formula & symmetry & method & remark & energy of mixing from Zn3Al2Te6 and Cu3Al2Te6 in the R3 structure [meV/atom] \\
\hline
ZnCu$_2$Al$_2$Te$_6$ & P1 & GAM & doubtful: it includes the strain energy of another functional's geometry & 11.8 \\